Computed values

compound	system	theory	length of the new F-Mg bond in the product [Å]	length of the new C-O bond in the product [Å]
bare MgO(100) surface	ligand transfer O* + CF4 → O-CF3* + F*, which hands F to a top Mg atom (originally bonded to 5 O), surface area of 1.41 nm² per cell	r2SCAN+rVV10	1.82	1.32